Computed values

V3Si4As2 (space group C222) by PET-MAD-S 1.6 (machine-learned potential) → formation enthalpy -0.28 eV/atom
L10 NiPt(110) surface (space group P4/mmm), 7.7 Å film by DFT-PBE → surface energy σ 2.02 J/m2
monoclinic InSe (space group C2/m) by r²SCAN+D3(BJ) → mean interlayer d-spacing 4.467 Å
rhombohedral Zr2CO(10-10) surface (space group R-3m), 4.7 Å film by SevenNet-0 (machine-learned potential) → surface energy σ 1.91 J/m2
orthorhombic TaVO5(100) surface (space group Pmn2_1), 7.5 Å film by DFT-r2SCAN → ionization energy 7.16 eV
tetragonal ThCo2Si2(100) surface (space group I4/mmm), 6.0 Å film by rVV10 → electron work function 4.28 eV
stishovite (SiO2) (space group P42/mnm), (001) surface, 4.0 Å film by DFT (LDA) → electron affinity (EA) 5.21 eV [experiment: SiO2 (amorphous): electron affinity 0.9 eV (300 K, approximate)]
orthorhombic CaPbHf2O6 (space group Pmm2) by DFT-PBEsol → formation enthalpy -3.03 eV/atom
trigonal InGa2Bi3 (space group P3m1) by DFT-PBE → length of lattice vector a 4.642 Å, lattice parameter c 11.41 Å
chalcopyrite ZnSnAs2 (space group I-42d), (110) surface, 8.3 Å film by DFT-PBEsol → surface energy σ 0.64 J/m2
rhombohedral GeTiO3 (space group R-3), freestanding sheet, 2 layers by rev-vdW-DF2 → ionization energy 5.55 eV
cubic Na4H3F (space group Pm-3m) by HSE06@PBE → calculated E_gap 4.96 eV